Compound  Space group  System  Method  Remark  Result
hexagonal lanthanum oxide  -  Cr-for-La substitution, charge 0, spin 3/2, about Cs symmetry, nucleus: La with 7 O at 2.34 to 2.74 Å, 3.38 Å from the atom with the most spin, mean of 3 alike  HSE06 hybrid DFT  hardly checked against measurements for such a metal; the isotropic part lacks core polarization  principal ¹³⁹La hyperfine coupling of smallest magnitude 9.13 MHz; ¹³⁹La A-tensor principal component (intermediate in magnitude) 9.71 MHz; largest-magnitude principal value of the ¹³⁹La hyperfine tensor 11.3 MHz
α-Al2O3  R-3c  Ga on Al's site next to Si on Al's site, charge 0, spin 1/2, about C3 symmetry, nucleus: Al with 6 O at 1.83 to 2.00 Å, 3.77 Å from the atom with the most spin, mean of 3 alike  r²SCAN on HSE06 geometries  this charge is never the stable one; the sign means little, as η is near 1  ²⁷Al CQ -3.11 MHz
Si3N4 on polar-face Al0.25Ga0.75N  -  interstitial H (charge -1; 0.9 Å into the amorphous Si3N4 from the interface at the metal face (0001) of Al0.25Ga0.75N; nearest its centre are H at 0.0 Å, Ga at 1.5 Å and H at 2.0 Å) in a stack  PBEsol on HSE06 geometries  atoms' shifts narrowly missed their lab check; one small model of the interface; a bond of the stack has broken  change in initial-state Ga 2p binding energy caused by the defect at one atom 1.5 Å from its centre -0.66 eV; change in initial-state Si 2p binding energy caused by the defect at one atom 2.7 Å from its centre -1.91 eV; change in initial-state N 1s binding energy caused by the defect at one atom 2.7 Å from its centre -0.63 eV; change in initial-state N 1s binding energy caused by the defect at one atom 2.8 Å from its centre -0.35 eV; defect-induced ΔEB(N 1s) (initial state, averaged over 2 atoms 2.9 Å from the defect center) -0.40 eV; change in initial-state Si 2p binding energy caused by the defect at one atom 3.0 Å from its centre -0.25 eV
LaNiO3(001)/wz-GaN(0001)/LaNiO3(001) heterostructure in short circuit with NiO2 electrode termination at both interfaces  -  N = 8 cation layers, cubic (Pm-3m) perovskite LaNiO3 electrodes in-plane strained to the film, one domain  r²SCAN+rVV10  not checked against measurements  bulk ⟨Δz⟩ (mean out-of-plane polar cation–anion offset) 0.64 Å
orthorhombic MgZnO2  Pmc21, no. 26  Pt-for-Zn substitution, ordered compound, μi set to the pure elements  r²SCAN with HSE06 band edges  not checked against measurements  E_form (EF at midgap) 4.81 eV; defect charge state q (EF at midgap) 1 e
diffusion of the pair of substitutional Sn and a vacancy on Si sites along the (131) twin boundary in C54 TiSi2  -  cell setting with a < b < c  r2SCAN meta-GGA  not checked against measurements  activation energy for migration along [10-1] 1.62 eV; Ea for in-plane migration perpendicular to [10-1] 2.07 eV; migration barrier along the easiest direction, referenced to bulk 0.83 eV; migration barrier in the easiest direction minus the bulk's, plus the segregation energy -0.63 eV
CuCl(110)  -  ligand transfer Cl* + SiI(CH3)3 → I* + SiCl(CH3)3, which hands I to a top Cu atom (originally bonded to 3 Cl), lateral cell area of 1.60 nm²  RPBE//r²SCAN+rVV10  r2SCAN+rVV10 missed its lab check on barriers; the whole slab distorted, so it may not be the real surface  reaction barrier with respect to the adsorbed reactant 1.16 eV; transition-state energy relative to the separated reactants 1.46 eV; energy barrier of the back reaction from the adsorbed products 1.05 eV; effective barrier including desorption, defined as the largest rise from any state to a later state 1.46 eV
the reactant complex of the gas-phase protolysis YCp3 + HCOOH → Y(HCOO)Cp2 + CpH  -  singlet  r²SCAN-D4//ωB97X-D3(BJ)  not checked against measurements  H − H(separated reactants) at 298 K -63.3 kJ/mol
reaction Ni(Me-amd)2* → Ni(CH3NC(CH3)NCH2)(Me-amd)* + H* on Al/Ni-terminated NiAl(110) precovered with 5.5 C2H5 per nm²  -  1.64 nm² cell, Me-amd: N,N'-dimethylacetamidinate  harmonic transition-state theory on r²SCAN+rVV10//rev-vdW-DF2  the same calculation in rev-vdW-DF2 missed its lab check on clean surfaces' barriers; the barrier may be far too high, as the path may not begin at the reactant's lowest pose; counts from the reactant's rearranged layer; the top may be too high, as its layer is in a higher form than the reactant's; the search may have missed a lower arrangement of the layer; getting through the layer probably has a higher barrier; may be too fast, as any rise to the separated fragments isn't counted  common logarithm of the reaction probability per surface collision from the gas phase at 300 °C, layer blocking not included -15.8
outward O diffusion at Ru(10-10)  -  O overlayer of areal density 14.4 nm⁻² (10 atoms per cell), most weakly held atom rising from its optimal site 2.15 to 4.3 Å beneath the surface to its optimal site no more than 2.15 Å beneath it, remainder left adsorbed  r²SCAN+rVV10 + harmonic transition-state theory on rescaled rev-vdW-DF2 geometries and vibrations  not checked against measurements  lg(k/s⁻¹) at 200 °C -1.8; lg(k/s⁻¹) at 300 °C 0.8; lg(k/s⁻¹) at 400 °C 2.7
reaction HfCp2(NH)* + H* → HfCp(NH)* + CpH* on Hf/N-terminated HfN(100)  -  -  harmonic transition-state theory on optB88-vdW//rev-vdW-DF2  the same calculation in rev-vdW-DF2 missed its lab check on barriers; the saddle is only one stage's, and another may be higher; the barrier may be far too high, as the path may not begin at the reactant's lowest pose; DFT didn't follow the whole path  log₁₀(k_−1/s⁻¹), reverse step, per site with θ = 1 for each reacting adsorbate, T = 300 °C 0.0
indium phosphide  -  complex of the H interstitial and a S-for-P substitution, ground-state structure at each charge state q  HSE06 hybrid DFT  the pair may not be bound; it may have changed its form  ε(+2/0) − E_VBM at -2% (001) biaxial strain, lowest-energy orientation 0.716 eV
gallium nitride  -  complex of a Mg-for-Ga substitution and a Li-for-Ga substitution, net magnetization 1 μB (q = 0), 2 μB (q = -1), metastable geometry for q = 0  HISS  may be a broken-symmetry spin state; this method missed its lab check  (−1/0) defect level above the top of the valence band 0.76 eV; (−1/0) defect level below the bottom of the conduction band 3.30 eV
8-formula-unit SrTiO3 perovskite supercell with 2 Ca substituted for Sr and 2 Hf for Ti  -  one special quasirandom structure, stress-free, space group P1  HSE06 on r²SCAN+rVV10 geometries  not checked against measurements  calculated energy gap 3.97 eV
H3O⁺-mediated Ga–P bond hydrolysis in Ga(OH)2(H2O)–PH2 (GaP cluster model) in aqueous solution  -  4 more waters included explicitly, 1 mol dm⁻³ etchant, proceeds by hydrolysis  ωB97M-V/SMD//B3LYP-D4  this method missed its lab check; includes the metal's uptake of water; the metal may hold too few waters  Gibbs free energy of the intermediate (bond intact, no new ligand other than water on the metal) relative to the separated reactants at 25 °C -6.2 kJ/mol
Si diffusion along the coincidence interface of Rh(111) with N-terminated WC-type TaN(0001)  -  matched at 16:13 surface cells, rotated by 13.9°, TaN strained by 1.5% and 1.5%  DFT (PBEsol)  the same calculation in r2SCAN missed its lab check; an idealized interface  energy of the segregated solute minus that at its most stable site in bulk Rh -0.39 eV